At the r²SCAN level, B3As2Sb in P3m1 ((10-10) plane strained biaxially by -2.25%) shows an E_strained − E_unstrained of 16.27 meV per atom and a mean biaxial stress (tension positive) of -7.862 GPa.

At the r²SCAN level, rutile-type zirconium dioxide ((001) plane strained biaxially by +2%) shows an E_strained − E_unstrained of 10.42 meV per atom and a mean biaxial stress (tension positive) of 6.577 GPa.

According to Tersoff (force field), 10H-silicon carbide in P3m1 (uniaxial ε_[0001] = +1%, ε_⊥ = 0) has an E_strained − E_unstrained of 1.732 meV per atom and a σ_uniaxial (tensile > 0) of 5.322 GPa.

At the r²SCAN+D3(BJ) level, Zr2SSe2Te in Pm (+2.4% uniaxial strain along [001]) shows an E_strained − E_unstrained of 4.705 meV per atom and a σ_uniaxial (tensile > 0) of 2.348 GPa.

At the MACE-MPA-0+D3(BJ) (machine-learned potential) level, Li2CdSnS4 in I-42m (-3% biaxial strain in the (001) plane) shows an E_strained − E_unstrained of 6.874 meV per atom and a mean biaxial stress (tension positive) of -1.724 GPa.

At the SevenNet-l3i5 (machine-learned potential) level, NbCoNiAl in F-43m (+2% uniaxial strain along [111], other dimensions held) shows an E_strained − E_unstrained of 1.115 meV per atom and a σ_uniaxial (tensile > 0) of 2.906 GPa.

According to BEEF-vdW, In2Al4P3Sb3 in P3m1 ((11-20) plane strained biaxially by -1%) has an E_strained − E_unstrained of 1.909 meV per atom and a mean biaxial stress (tension positive) of -1.130 GPa.

According to Stillinger-Weber (force field), Zn2STe in P-4m2 (-0.8% uniaxial deformation along [001]) has an E_strained − E_unstrained of 0.305 meV per atom and a σ_uniaxial (tensile > 0) of -0.505 GPa.

According to GGA-PBEsol, rhombohedral potassium niobium oxide in R3m ((11-20) plane strained biaxially by -1%) has an E_strained − E_unstrained of 2.068 meV per atom and a mean biaxial stress (tension positive) of -2.624 GPa.

According to MS-B86bl, yttrium dialuminide in P6/mmm ((0001) plane strained biaxially by -1%) (remark: doubtful) has an E_strained − E_unstrained of 1.880 meV per atom.

According to r²SCAN+SOC, BaSr3Ni4Si4 in I4mm ((100) plane strained biaxially by +2.25%) (remark: doubtful) has an E_strained − E_unstrained of 4.711 meV per atom.

According to PET-MAD-S 1.6 (machine-learned potential), BaMgBiF in P4/nmm ((001) plane strained biaxially by +1%) has an E_strained − E_unstrained of 0.970 meV per atom and a mean biaxial stress (tension positive) of 0.567 GPa.

At the GGA-PBEsol level, Ag2B2SeTe3 in C2 ((001) plane strained biaxially by +1.5%) shows an E_strained − E_unstrained of 2.820 meV per atom and a mean biaxial stress (tension positive) of 1.304 GPa.

According to r²SCAN, wurtzite aluminium phosphide ((0001) plane strained biaxially by -1%) has an E_strained − E_unstrained of 2.663 meV per atom and a mean biaxial stress (tension positive) of -2.131 GPa.

At the GGA-PBEsol level, Hg3ZnSTe3 in R3m ((11-20) plane strained biaxially by +1.2%) shows an E_strained − E_unstrained of 1.871 meV per atom and a mean biaxial stress (tension positive) of 0.823 GPa.

At the BEEF-vdW level, In3GaAs4 in P-4m2 ((110) biaxial strain, ε_∥ = +1.5%, ε_⊥ = 0) shows an E_strained − E_unstrained of 3.956 meV per atom and a mean biaxial stress (tension positive) of 1.476 GPa.